[LDA] ScAl₄N₅ (I4̄m2) (remark: doubtful): hole mass (harmonic mean over directions) = 1.298 m_e
[PBEsol] ScAlPAs (R3m): hole mass (harmonic mean over directions) = 0.383 m_e, shear modulus (Hill average) = 8.85 GPa, Young's modulus (Hill average) = 25.45 GPa, elastic constant C11 = 98.09 GPa, elastic constant C12 = 51.26 GPa
[optB88-vdW] Ga₂Al₂BP₅ (R3m): hole mass (harmonic mean over directions) = 0.270 m_e
[PBEsol] Ba3S2Te (P-3m1): hole mass (harmonic mean over directions) = 0.577 m_e, shear modulus (Hill average) = 22.78 GPa, Young's modulus (Hill average) = 57.60 GPa, elastic constant C11 = 68.92 GPa, elastic constant C12 = 23.02 GPa
[PBEsol] Sr₂HgO₃ (R3̄m): hole mass (harmonic mean over directions) = 1.169 m_e, shear modulus (Hill average) = 17.24 GPa, Young's modulus (Hill average) = 48.01 GPa, elastic constant C11 = 102.6 GPa, elastic constant C12 = 44.63 GPa
[GLLB-SC] SrCaMgAsBi (Cmc2₁): hole mass (harmonic mean over directions) = 0.354 m_e
[TASK] Mg2SeTe (P4/mmm): hole mass (harmonic mean over directions) = 0.412 m_e
[PBEsol] AgSc₄AlSe₈ (P4̄2m): hole mass (harmonic mean over directions) = 0.985 m_e
[r²SCAN] Be₄Se₃O (P4̄3m): hole mass (harmonic mean over directions) = 0.473 m_e
[r²SCAN+D4] AgLiCdO₂ (C2/m): hole mass (harmonic mean over directions) = 0.281 m_e
[r²SCAN+D3(BJ)-ATM] MgBeZn₂Se₄ (P3m1): hole mass (harmonic mean over directions) = 0.452 m_e
[mBEEF] KNaS (P4/nmm) (remark: doubtful): hole mass (harmonic mean over directions) = 3.114 m_e
[PBEsol] CsLiCdO₂ (C2/m): hole mass (harmonic mean over directions) = 1.510 m_e
[TASK] HgZn3SeTe3 (Pmm2) (remark: doubtful): hole mass (harmonic mean over directions) = 0.458 m_e
[HSE06] LuInV₂O₈ (I4̄m2): hole mass (harmonic mean over directions) = 4.213 m_e, highest zone-centre vibration of the computed cell = 959.4 cm⁻¹
[r²SCAN] GaAl₆P₇ (R3m): hole mass (harmonic mean over directions) = 0.376 m_e
[optPBE-vdW] AlInSe₄ (C2/m) (remark: doubtful: the gap is so narrow that the bands may be inverted): hole mass (harmonic mean over directions) = 0.618 m_e
[r²SCAN] FeRu₃Ga₁₂ (Amm2): hole mass (harmonic mean over directions) = 0.403 m_e, highest zone-centre vibration of the computed cell = 327.9 cm⁻¹, energy of mixing from FeGa3 and RuGa3 in the P42/mnm structure = 4.603 meV/atom
[PBEsol] Ba₂AuP (Fm3̄m): hole mass (harmonic mean over directions) = 0.223 m_e, shear modulus (Hill average) = 25.07 GPa, Young's modulus (Hill average) = 63.23 GPa, elastic constant C11 = 84.63 GPa, elastic constant C12 = 23.91 GPa
[AK13] RbKZnO₂ (I4mm) (remark: doubtful): hole mass (harmonic mean over directions) = 3.221 m_e
[LDA] BiSbAlS4I (Cm): hole mass (harmonic mean over directions) = 0.754 m_e
[MS0] MgInAlO₄ (R3m): hole mass (harmonic mean over directions) = 2.546 m_e
[r²SCAN+D3(BJ)-ATM] Cd₄STe₃ (Pmm2): hole mass (harmonic mean over directions) = 0.237 m_e
[r²SCAN+D3(BJ)] Ca₄BiTeSBr (I4̄m2) (remark: doubtful): hole mass (harmonic mean over directions) = 0.712 m_e